First-principles data

1. La₂CrTaN₅ [P2₁, monoclinic]: HSE06 hybrid DFT calculated band-gap energy 1.1 eV
2. La2Au2In3 [C2/m]: r2SCAN meta-GGA plasma frequency ωp 3.61 eV, root mean square (RMS) electron velocity on the Fermi surface 4.30 ×10⁵ m/s, ρλ 18.2 ×10⁻¹⁶ Ω m², smallest principal plasma frequency 3.34 eV, ωp,max 4.02 eV, resistivity–mean free path product along the best axis 15.5 ×10⁻¹⁶ Ω m²
3. CsThBS₄ [P2₁/m, monoclinic]: r2SCAN+rVV10 unsigned quadrupole coupling constant (QCC) of Th 2231 MHz, maximum thorium nuclear quadrupole resonance (NQR) frequency 625 MHz, Vzz at the B nucleus 0.36 ×10²¹ V/m², EFG asymmetry parameter η at the B site 0.82, unsigned quadrupole coupling constant (QCC) of B 0.356 MHz, maximum boron nuclear quadrupole resonance (NQR) frequency 0.197 MHz
4. La2Pd4AlSi3 [P-4m2]: r2SCAN meta-GGA nearest-neighbour Pd–Si distance 2.48 Å, nearest-neighbour Pd–Al distance 2.52 Å, nearest-neighbour La–Pd distance 3.26 Å
5. Ca₃Pt₂P₃ [Cmcm, orthorhombic]: r2SCAN meta-GGA imaginary part of the dielectric constant due to interband transitions at 3 eV 9.8, imaginary part of the dielectric constant due to interband transitions at 5 eV 6.8
6. RhPd₁₂Ag₃ [P4/mmm, tetragonal]: r2SCAN meta-GGA NN Pd–Pd separation 2.74 Å, nearest-neighbour Rh–Pd distance 2.74 Å, nearest-neighbour Pd–Ag distance 2.78 Å
7. TaPd4Cu5 [P-1]: r2SCAN meta-GGA mean net atomic charge of Ta from Bader analysis 1.48 e, mean net atomic charge of Pd from Bader analysis -0.46 e, mean net atomic charge of Cu from Bader analysis 0.07 e
8. AgOs₂F₁₂ [P1̄, triclinic]: r2SCAN+rVV10 magnetic moment at the Ag site -0.25 μB, magnetic moment at the Os site 1.20 μB
9. Zr₁₀RhSb₅ [I422, tetragonal]: r2SCAN meta-GGA real part of the dielectric function at 633 nm -2.5, imaginary permittivity ε″ at 633 nm 14
10. Sc2ZrNi2 [P4/mbm]: r2SCAN meta-GGA perceptual lightness L* 77, color coordinate a* 3, b* value 1, C* 3
11. Ga₆Al₅ [C2/m, monoclinic]: r2SCAN meta-GGA bare Drude plasma energy 8.21 eV, unscreened plasma energy (minimum over polarisation directions) 6.90 eV, lowest plasmon frequency 14.37 eV, localized surface plasmon resonance quality factor −ε1/ε2 at 633 nm 1.4, αs (opaque sample) 13 %, T_vis of a 10 nm film 8 %
12. MgGeSb₂ [I4̄2d, tetragonal]: r2SCAN+rVV10 occupied Sb 5p band centre relative to the VBM -2.30 eV